Simulation summary

With DFT (LDA), we obtain for Ru<sub>5</sub>Rh (P-6m2) a density of states N(E) averaged over approximately E<sub>F</sub> ± 0.2 eV of 0.877 states/eV per atom.